Simulation summary

formula	space group	functional	absorption of a small sphere in water (400 to 700 nm) [μm²/μm³]	absorption of a small sphere in water (700 to 1350 nm) [μm²/μm³]
Sr2Ag12Al5	R-3m, No. 166	r2SCAN	21	2.8